First-principles data

In-Ga-Zn oxide (amorphous, 4:1:1 metal atomic ratio), In atom (neighbours O at 2.05, 2.07, 2.16, 2.19 and 2.29 Å; nearest metal In at 3.16 Å; 1.97 Å from the defect) at an O vacancy (charge +2; the missing O was bonded to 4 In; nearest metals In at 2.0 Å, In at 2.3 Å, In at 2.5 Å, In at 2.6 Å and In at 3.1 Å) by r2SCAN ΔSCF (remark: not checked against measurements; a learned potential made the glass; includes a lasting rearrangement of the glass; without the cell's charged background, about 0.2 eV higher per unit of positive charge) => In 3d XPS binding energy shift vs. the mean over In atoms in the defect-free film 0.32 eV